Simulation summary

Within r2SCAN+rVV10, C<sub>8</sub>H<sub>9</sub>NO<sub>5</sub>S (P-1, no. 2) is found to have a V<sub>zz</sub> at the N nucleus of -6.95 ×10²¹ V/m², an EFG asymmetry parameter η at the N site of 0.17, a N quadrupolar coupling magnitude of 3.44 MHz, a position of the highest-frequency peak in the nitrogen NQR spectrum of 2.72 MHz, a V<sub>zz</sub> at the S nucleus of -23.1 ×10²¹ V/m² and an EFG asymmetry parameter η at the S site of 0.87.
Cs<sub>2</sub>SrHg<sub>2</sub>I<sub>6</sub> (C2/m, no. 12) was studied in r2SCAN+rVV10, where its V<sub>zz</sub> at the Cs nucleus equals -1.17 ×10²¹ V/m², its EFG asymmetry parameter η at the Cs site equals 0.25, its Cs quadrupolar coupling magnitude equals 0.097 MHz, its position of the highest-frequency peak in the cesium NQR spectrum equals 0.021 MHz, its V<sub>zz</sub> at the Sr nucleus equals -3.45 ×10²¹ V/m² and its EFG asymmetry parameter η at the Sr site equals 0.57.
YPdGa<sub>3</sub> (Pnma, no. 62) was studied in r²SCAN, where its V<sub>zz</sub> at the Y nucleus equals 2.99 ×10²¹ V/m², its EFG asymmetry parameter η at the Y site equals 0.65, its V<sub>zz</sub> at the Pd nucleus equals 1.73 ×10²¹ V/m², its EFG asymmetry parameter η at the Pd site equals 0.88, its Pd quadrupolar coupling magnitude equals 27.6 MHz and its position of the highest-frequency peak in the palladium NQR spectrum equals 7.44 MHz.
BaCa<sub>2</sub>LaPd (P4/mmm, no. 123) was studied in r²SCAN, where its V<sub>zz</sub> at the Pd nucleus equals 18.2 ×10²¹ V/m², its EFG asymmetry parameter η at the Pd site equals 0.00, its Pd quadrupolar coupling magnitude equals 290 MHz and its position of the highest-frequency peak in the palladium NQR spectrum equals 87.1 MHz.
Ag3MnCr2Se6 (C2/m) was studied in r²SCAN, where its V<sub>zz</sub> at the Mn nucleus equals 0.62 ×10²¹ V/m², its EFG asymmetry parameter η at the Mn site equals 0.36, its Mn quadrupolar coupling magnitude equals 4.95 MHz, its position of the highest-frequency peak in the manganese NQR spectrum equals 1.45 MHz, its V<sub>zz</sub> at the Cr nucleus equals 0.41 ×10²¹ V/m² and its EFG asymmetry parameter η at the Cr site equals 0.84.
La<sub>8</sub>PdAl<sub>2</sub> (C2/m, no. 12) was studied in r²SCAN, where its V<sub>zz</sub> at the Pd nucleus equals -3.71 ×10²¹ V/m², its EFG asymmetry parameter η at the Pd site equals 0.50, its Pd quadrupolar coupling magnitude equals 59.2 MHz, its position of the highest-frequency peak in the palladium NQR spectrum equals 17.0 MHz, its V<sub>zz</sub> at the Al nucleus equals -1.24 ×10²¹ V/m² and its EFG asymmetry parameter η at the Al site equals 0.55.
Within r²SCAN, Na<sub>2</sub>GdF<sub>6</sub> (P321, no. 150) is found to have a V<sub>zz</sub> at the Gd nucleus of -2.39 ×10²¹ V/m², an EFG asymmetry parameter η at the Gd site of 0.00, a Gd quadrupolar coupling magnitude of 73.3 MHz and a position of the highest-frequency peak in the gadolinium NQR spectrum of 36.7 MHz.
Sr3ZnAs3 (Cmce) was studied in r2SCAN+rVV10, where its V<sub>zz</sub> at the Zn nucleus equals -0.88 ×10²¹ V/m², its EFG asymmetry parameter η at the Zn site equals 0.53, its Zn quadrupolar coupling magnitude equals 2.60 MHz and its position of the highest-frequency peak in the zinc NQR spectrum equals 0.744 MHz.
Within r²SCAN, FrNaH2 (P4/nmm) is found to have a V<sub>zz</sub> at the Fr nucleus of 9.31 ×10²¹ V/m², an EFG asymmetry parameter η at the Fr site of 0.00, a V<sub>zz</sub> at the Na nucleus of 0.29 ×10²¹ V/m², an EFG asymmetry parameter η at the Na site of 0.00, a Na quadrupolar coupling magnitude of 0.719 MHz and a position of the highest-frequency peak in the sodium NQR spectrum of 0.360 MHz.
CaYRh<sub>2</sub>In<sub>4</sub> (Amm2, no. 38) was studied in r²SCAN, where its V<sub>zz</sub> at the Ca nucleus equals 2.92 ×10²¹ V/m², its EFG asymmetry parameter η at the Ca site equals 0.96, its Ca quadrupolar coupling magnitude equals 2.89 MHz, its position of the highest-frequency peak in the calcium NQR spectrum equals 0.557 MHz, its V<sub>zz</sub> at the Y nucleus equals 8.27 ×10²¹ V/m² and its EFG asymmetry parameter η at the Y site equals 0.83.
Within r2SCAN+rVV10, TaOI<sub>2</sub>Br (C2/m, no. 12) is found to have a V<sub>zz</sub> at the Ta nucleus of -72.1 ×10²¹ V/m², an EFG asymmetry parameter η at the Ta site of 0.16, a Ta quadrupolar coupling magnitude of 5527 MHz, a position of the highest-frequency peak in the tantalum NQR spectrum of 1181 MHz, a V<sub>zz</sub> at the O nucleus of 0.63 ×10²¹ V/m² and an EFG asymmetry parameter η at the O site of 0.56.
Ti<sub>2</sub>Pd<sub>2</sub>Cu<sub>2</sub>GaAl (P-4m2, no. 115) was studied in r²SCAN, where its V<sub>zz</sub> at the Al nucleus equals -0.01 ×10²¹ V/m².